DFT results

PdNi2Si4 (space group R-3m, No. 166), (11-20) surface plane, 9.1 Å thick
functional: DFT-r2SCAN
electronic DOS in a window of about ±0.2 eV centered on the Fermi energy: 0.291 states/eV per atom

Pb7SeTe6 (space group I4/mmm, No. 139), Te_Pb^0 (site 2 of 4), 28-atom host supercell, chemical potentials taken from the elemental phases
functional: DFT-r2SCAN
remark: doubtful
formation energy: 1.70 eV

In3Ga2PAs4 (space group Cm, No. 8)
functional: SevenNet-l3i5 (machine-learned potential)
V/N: 26.6 Å³/atom

InSnCrF6 (space group P3), sheet, 1 layer
functional: LDA+U
magnetization M: 0.33 μB per atom